r2SCAN meta-GGA run on Fe₂NiPt (space group P4/mmm, no. 123) finished: states at Fermi level with spin-orbit coupling = 0.63 per eV per atom, cohesive energy with spin-orbit coupling = 4.97 eV/atom
r2SCAN meta-GGA run on Ba₆NiAgAu₂ (space group R3, no. 146) finished: states at Fermi level with spin-orbit coupling = 0.65 per eV per atom
r2SCAN meta-GGA run on Hf₄FeN₂ (space group Cmcm, no. 63) finished: states at Fermi level with spin-orbit coupling = 0.38 per eV per atom, cohesive energy with spin-orbit coupling = 6.65 eV/atom
r2SCAN meta-GGA run on Nb₁₄WIn (space group P4/mmm, no. 123) finished: states at Fermi level with spin-orbit coupling = 1.12 per eV per atom
r2SCAN meta-GGA run on Hf₆CuTe₂ (space group P6̄2m, no. 189) finished: states at Fermi level with spin-orbit coupling = 0.40 per eV per atom
r2SCAN meta-GGA run on CrRhPt (space group C2/m, no. 12) finished: states at Fermi level with spin-orbit coupling = 0.65 per eV per atom, cohesive energy with spin-orbit coupling = 4.91 eV/atom
r2SCAN meta-GGA run on HfCu6Al6 (space group Immm) finished: states at Fermi level with spin-orbit coupling = 0.30 per eV per atom, cohesive energy with spin-orbit coupling = 4.26 eV/atom
r2SCAN meta-GGA run on La₂Au₄Al₃Ge (space group P4̄m2, no. 115) finished: states at Fermi level with spin-orbit coupling = 0.48 per eV per atom